DFT results

Task: estimate the DFT (r2SCAN) result for In4AuBa (Cmcm, no. 63).
Answer: electrons per atom (filled shells, In 5p) 2.1 and band centre from the Fermi level (filled shells, In 5p) -2.90 eV

Q: What does r2SCAN+rVV10 give for KNbOI4 (C2)?
A: The electrons per atom (filled shells, K 3p) is 6.0, the band centre from the valence band top (filled shells, K 3p) is -13.13 eV, the electrons per atom (filled shells, Nb 4d) is 3.3, the band centre from the valence band top (filled shells, Nb 4d) is -3.54 eV, the electrons per atom (filled shells, O 2p) is 4.6 and the band centre from the valence band top (filled shells, O 2p) is -4.26 eV.

Q: What does DFT (r2SCAN) give for Ni2YCa (Amm2, no. 38)?
A: The electrons per atom (filled shells, Y 4d) is 2.2, the band centre from the Fermi level (filled shells, Y 4d) is -1.95 eV, the electrons per atom (filled shells, Ni 3d) is 9.0 and the band centre from the Fermi level (filled shells, Ni 3d) is -1.74 eV.

Task: estimate the DFT (r2SCAN) result for CaSbF5 (Pbcm).
Answer: electrons per atom (filled shells, Sb 5s) 1.7, band centre from the valence band top (filled shells, Sb 5s) -4.86 eV, electrons per atom (filled shells, Sb 5p) 1.2, band centre from the valence band top (filled shells, Sb 5p) -3.66 eV, electrons per atom (filled shells, F 2p) 5.7 and band centre from the valence band top (filled shells, F 2p) -3.13 eV

Q: What does DFT (r2SCAN) give for Ga4Ru2NiY (R-3m, no. 166)?
A: The electrons per atom (filled shells, Ga 4s) is 1.0, the band centre from the Fermi level (filled shells, Ga 4s) is -7.17 eV, the electrons per atom (filled shells, Ga 4p) is 2.1 and the band centre from the Fermi level (filled shells, Ga 4p) is -3.67 eV.

Task: estimate the r2SCAN+rVV10 result for GaLa4SbO (Cmcm, no. 63).
Answer: electrons per atom (filled shells, Ga 4p) 2.2, band centre from the Fermi level (filled shells, Ga 4p) -1.08 eV, electrons per atom (filled shells, Sb 5s) 1.5, band centre from the Fermi level (filled shells, Sb 5s) -9.33 eV, electrons per atom (filled shells, Sb 5p) 3.7 and band centre from the Fermi level (filled shells, Sb 5p) -2.58 eV

Task: estimate the r2SCAN+rVV10 result for C6H16Ag2Br4N2 (P21/c, no. 14).
Answer: electrons per atom (filled shells, Ag 4d) 9.9, band centre from the valence band top (filled shells, Ag 4d) -2.21 eV, electrons per atom (filled shells, C 2p) 2.9, band centre from the valence band top (filled shells, C 2p) -5.66 eV, electrons per atom (filled shells, N 2p) 3.5 and band centre from the valence band top (filled shells, N 2p) -8.34 eV

Q: What does DFT (r2SCAN) give for Mn4WTa (P-3m1, no. 164)?
A: The electrons per atom (filled shells, Ta 5d) is 4.2, the band centre from the Fermi level (filled shells, Ta 5d) is -2.31 eV, the electrons per atom (filled shells, W 5d) is 5.1, the band centre from the Fermi level (filled shells, W 5d) is -2.39 eV, the electrons per atom (filled shells, Mn 3d) is 5.7 and the band centre from the Fermi level (filled shells, Mn 3d) is -2.84 eV.

Q: What does DFT (r2SCAN) give for CrBa2H6 (Fm-3m, no. 225)?
A: The electrons per atom (filled shells, Ba 5p) is 6.0, the band centre from the Fermi level (filled shells, Ba 5p) is -14.84 eV, the electrons per atom (filled shells, Cr 3d) is 5.1, the band centre from the Fermi level (filled shells, Cr 3d) is -3.56 eV, the electrons per atom (filled shells, H 1s) is 1.4 and the band centre from the Fermi level (filled shells, H 1s) is -4.99 eV.

Task: estimate the r2SCAN+rVV10 result for Sn3PoSe8 (R-3m, no. 166).
Answer: electrons per atom (filled shells, Sn 5s) 1.3, band centre from the valence band top (filled shells, Sn 5s) -7.59 eV, electrons per atom (filled shells, Sn 5p) 2.1, electrons per atom (filled shells, Po 6p) 3.0, electrons per atom (filled shells, Se 4p) 4.4 and band centre from the valence band top (filled shells, Se 4p) -2.14 eV

Task: estimate the DFT (r2SCAN) result for Pd6Ag5Sb (Immm).
Answer: electrons per atom (filled shells, Sb 5p) 3.2 and band centre from the Fermi level (filled shells, Sb 5p) -4.78 eV

Task: estimate the DFT (r2SCAN) result for FePd3Zn2 (P4/mmm).
Answer: electrons per atom (filled shells, Fe 3d) 6.5, band centre from the Fermi level (filled shells, Fe 3d) -3.48 eV, electrons per atom (filled shells, Pd 4d) 9.5, band centre from the Fermi level (filled shells, Pd 4d) -3.37 eV, electrons per atom (filled shells, Zn 3d) 10 and band centre from the Fermi level (filled shells, Zn 3d) -7.47 eV

Q: What does DFT (r2SCAN) give for PtCoFe4Si2 (P-4m2, no. 115)?
A: The electrons per atom (filled shells, Si 3p) is 3.2 and the band centre from the Fermi level (filled shells, Si 3p) is -5.02 eV.

Task: estimate the r2SCAN+rVV10 result for C17H16OS (P-1, no. 2).
Answer: electrons per atom (filled shells, C 2p) 2.9, band centre from the valence band top (filled shells, C 2p) -4.74 eV, electrons per atom (filled shells, H 1s) 0.7, band centre from the valence band top (filled shells, H 1s) -5.52 eV, electrons per atom (filled shells, O 2p) 4.6 and band centre from the valence band top (filled shells, O 2p) -3.71 eV

Task: estimate the DFT (r2SCAN) result for AuPdO2 (P63/mmc, no. 194).
Answer: electrons per atom (filled shells, Pd 4d) 8.2, band centre from the Fermi level (filled shells, Pd 4d) -3.76 eV, electrons per atom (filled shells, Au 5d) 9.4, band centre from the Fermi level (filled shells, Au 5d) -3.47 eV, electrons per atom (filled shells, O 2p) 4.9 and band centre from the Fermi level (filled shells, O 2p) -5.39 eV

Q: What does DFT (r2SCAN) give for Tc2VSe4 (P1, no. 1)?
A: The electrons per atom (filled shells, V 3d) is 3.9, the band centre from the Fermi level (filled shells, V 3d) is -2.24 eV, the electrons per atom (filled shells, Tc 4d) is 5.9, the band centre from the Fermi level (filled shells, Tc 4d) is -2.98 eV, the electrons per atom (filled shells, Se 4p) is 4.4 and the band centre from the Fermi level (filled shells, Se 4p) is -3.45 eV.